First-principles data

1. dicyanogen (C2N2) (Pbca, orthorhombic), biaxial ε∥ = -2%, (001) plane: HSE06+D3 distance from nitrogen to the furthest atom in its first coordination sphere 1.153 Å